First-principles data

Crystal, Space group, Theory, Result
trigonal HfZr3C2Sb2, P3m1, DFT (r2SCAN), "n(Sb 5p) per atom summed over filled states 3.5; antimony 5p band centre (filled states only, Fermi level at zero) -3.37 eV"
monoclinic CaLaMnMoO6, Pc, r2SCAN+U, n(Mo 4d) per atom summed over filled states 3.5; VBM-referenced center of mass of the occupied Mo 4d partial DOS -4.91 eV; n(O 2p) per atom summed over filled states 5.0; VBM-referenced center of mass of the occupied O 2p partial DOS -3.80 eV